When Mg2Ru2Sn (space group P4/mbm) is calculated with DFT (r2SCAN), the wavelength of the dip in R(λ) is 400 nm and the dip reflectance is 41 %.
When Cu2ZnF6 (space group Pnnm, No. 58) is calculated with DFT (r2SCAN), the ratio of bulk to shear moduli (K/G) is 2.18, the vl is 4.49 km s⁻¹, the S-wave velocity VS is 2.40 km s⁻¹, the average sound velocity is 2.68 km s⁻¹, the Debye temperature θD is 349 K and the κ_min is 0.99 W m-1 K-1.
When BaYCu2Ge2 (space group P-3m1) is calculated with DFT (r2SCAN), the cell volume per atom is 22 A^3/atom.
We ran r2SCAN shifted to the HSE06 gap on Ba2SrUO6 (space group P2_1/c, No. 14) and found that its principal index of refraction at λ = 589 nm with vibration direction 48° from c is 1.96, its index of refraction along b at a wavelength of 589 nm is 1.96 and its RI at 589 nm (vibration direction 13° from a) is 1.97.
We ran r2SCAN+rVV10 on K5CoO2Te (space group P4/mmm, No. 123) and found that its dE_g/dP is 42.4 meV/GPa, its calculated V(dE_g/dV) is -1.10 eV, its calculated volume deformation potential of the minimum direct band gap is -1.10 eV, its log-log slope of magnetic moment versus volume is 0.14 and its inverse volume compressibility is 25.9 GPa.
When silver neptunyl(V) selenite (space group P-1, No. 2) is calculated with DFT (r2SCAN), the Np-projected spin moment magnitude from a calculation with spin-orbit coupling is 1.50 μ_B and the spin contribution to the total magnetic moment with SOC is 1.89 μB per formula unit.
We ran DFT (r2SCAN) on Sc2ZrN3 (space group P-3m1) and found that its maximum ρλ over the transport axes is 31.0 ×10⁻¹⁶ Ω m².
When Hf2CuSi4 (space group Cmcm, No. 63) is calculated with DFT (r2SCAN), the average imaginary part of the interband relative permittivity (800–2500 nm) is 34.